polar orthorhombic (space group No. 29) HfO$_2$ with Sn on 3.12% of cation sites and uncompensated V_O on 3.12% of the O sublattice (at zero stress, single quasirandom Hf$_{31}$SnO$_{62}$ supercell without domain walls, tensor axes: 1 long axis, 3 along P (P = 0 in fluorite)) was studied in DFT-LDA (remark: not checked against measurements), where its elastic modulus C11 equals 402 GPa, its elastic modulus C22 equals 388 GPa, its elastic modulus C33 equals 387 GPa, its elastic modulus C23 equals 131 GPa, its elastic modulus C13 equals 127 GPa and its elastic modulus C12 equals 157 GPa. Within DFT-LDA, La/F co-substituted polar orthorhombic Hf$_{0.5}$Zr$_{0.5}$O$_2$, La at 6.25% of the cation sublattice and F at 3.12% of the anion sublattice (at zero stress, single quasirandom Hf$_{15}$Zr$_{15}$La$_2$O$_{62}$F$_2$ supercell without domain walls, tensor axes: 1 long axis, 3 along P (P = 0 in fluorite)) (remark: not checked against measurements) is found to have an elastic modulus C11 of 377 GPa, an elastic modulus C22 of 388 GPa, an elastic modulus C33 of 373 GPa, an elastic modulus C23 of 141 GPa, an elastic modulus C13 of 128 GPa and an elastic modulus C12 of 161 GPa. Ca/Ta co-substituted wurtzite GaN with cation-site fractions of 16.7% Ca and 8.33% Ta (fully relaxed, single Ga$_{36}$Ca$_8$Ta$_4$N$_{48}$ SQS, single domain) was studied in r2SCAN meta-GGA (remark: not checked against measurements), where its elastic modulus C11 equals 260 GPa, its elastic modulus C12 equals 119 GPa, its elastic modulus C13 equals 103 GPa, its elastic modulus C33 equals 250 GPa and its elastic modulus C44 equals 67 GPa. wurtzite AlN with B on 4.17% of the cation sites ((0001) film at -3% biaxial strain, one quasi-random Al46B2N48 cell, single domain) was studied in DFT-LDA (remark: not checked against measurements), where its elastic modulus C11 equals 464 GPa, its elastic modulus C12 equals 193 GPa, its elastic modulus C13 equals 120 GPa, its elastic modulus C33 equals 470 GPa and its elastic modulus C44 equals 104 GPa.